Computed values

AbbA BccB-to-AbbA CaaC sliding path of the S-Ga-Ga-Se-Se-Ga-Ga-S (bottom to top) Ga$_{2}$SSe bilayer of GaSe-type layers, bottom-up stacking notation, uppercase anions
functional: DFT-LDA
remark: the same calculation in r2SCAN+rVV10 missed its lab check
FK-model width of a shear domain boundary: 4.50 nm

antiparallel bilayer of ZnBr$_{2}$ in the CdI$_{2}$ structure undergoing interlayer sliding from AbC AcB to AbC BaC stacking, bottom-up stacking notation, uppercase anions
functional: rev-vdW-DF2
remark: the same calculation in r2SCAN+rVV10 missed its lab check; sensitive to the choice of valence shells
FK-model width of a shear domain boundary: 3.09 nm

a bilayer of BiTeBr (Te-Bi-Br from the bottom) on BiTeBr (Br-Bi-Te from the bottom) sliding from AcB CaB to AcB AbC stacking, sites lettered from the bottom, anions in capitals
functional: rev-vdW-DF2
remark: the same calculation in r2SCAN+rVV10 missed its lab check; sensitive to the choice of valence shells
FK-model width of a shear domain boundary: 2.49 nm